Calculated properties

- CaAl2HfO6 [P4/mmm]: DFT (r2SCAN) magnetic moment per atom 0.0 μ_B/atom
- cobalt tin fluoride (CoSnF7) [P-1, triclinic]: r2SCAN+U+rVV10 magnetic moment per atom 0.0 μ_B/atom